Calculated properties

Mn2Cd2N (space group Cmmm) by DFT-PBEsol -> heat of formation 0.0 eV per atom
KFe2As2 (space group #139) by DFT-PBE -> heat of formation -0.3 eV per atom
LiAsF4 (space group C2/m) by PBE+D3(BJ) -> heat of formation -2.2 eV per atom
GeGa2Se2Te2 (space group #119) by PET-OMat-S (machine-learned potential) -> heat of formation -0.2 eV per atom
CdSnO2 (space group #107) by DFT (LDA) -> heat of formation -1.4 eV per atom
FeCoSn2 (space group #4) by DFT-PBEsol -> heat of formation 0.1 eV per atom
Hf2Pt3S2Se8 (space group #164) by PBE+D3(BJ) -> heat of formation -0.8 eV per atom
Mn5In3O14 (space group #157) by PBE+U -> heat of formation -1.5 eV per atom
ScYTa2O8 (space group C2) by DFT-PBEsol (remark: doubtful: it includes the strain energy of another functional's geometry) -> heat of formation -3.3 eV per atom
CoMnP (space group #62) by DFT-PBEsol -> heat of formation -0.7 eV per atom
Zr10AlGaPb6 (space group #162) by DFT (LDA) (remark: doubtful: it includes the strain energy of another functional's geometry) -> heat of formation -0.5 eV per atom
HfGeO4 (space group #31) by DFT-PBEsol -> heat of formation -2.6 eV per atom
In3B3Sb5As (space group #156) by PET-OMAD-S (machine-learned potential) -> heat of formation 0.3 eV per atom
Hf2NbCN2 (space group #71) by DFT-PBEsol -> heat of formation -1.5 eV per atom
BaBiS2Br (space group I4mm) by SevenNet-l3i5 (machine-learned potential) (remark: doubtful: it relaxed to a cell whose proportions differ from the given one's by over 8%) -> heat of formation -1.1 eV per atom
cubic perovskite NdCoO3 (space group Pm-3m) by DFT-PBE -> heat of formation -2.1 eV per atom
Cs2PbHgBr6 (space group #123) by DFT-PBE (remark: doubtful: it includes the strain energy of another functional's geometry) -> heat of formation -1.4 eV per atom
SnTiN2 (space group #166) by MACE-MPA-0 (machine-learned potential) -> heat of formation -0.4 eV per atom
WGe (space group P213) by PET-MAD-S 1.6 (machine-learned potential) -> heat of formation 0.1 eV per atom
FeCoPt (space group #156) by DFT-PBEsol -> heat of formation 0.0 eV per atom
HgPtO2 (space group #166) by DFT-PBE -> heat of formation 0.0 eV per atom
Mo3ReS4Se4 (space group #156) by MACE-MPA-0 (machine-learned potential) (remark: doubtful: it includes the strain energy of another functional's geometry) -> heat of formation -0.6 eV per atom
Ga2AlBN4 (space group #8) by PET-OMAD-S (machine-learned potential) -> heat of formation -0.8 eV per atom
RuIr3Ni2 (space group #156) by PET-OMat-S (machine-learned potential) -> heat of formation 0.0 eV per atom